Calculated properties

When the neutral point defect Vac_In (next to 1 In, 2 S and 1 Se) in GaIn₃Se₂S₂ (#8) (supercell of 24 atoms) is calculated with r2SCAN+D3(BJ), the mean outward shift of the defect site's first shell of neighbours is -0.006 Å and the largest shift of a host atom is 0.793 Å.
When a neutral Mo vacancy (site 2 of 3) in Nb6Mo5Co (C2/m) (24-atom cell) is calculated with r²SCAN, the mean outward shift of the defect site's first shell of neighbours is -0.038 Å and the largest shift of a host atom is 0.046 Å.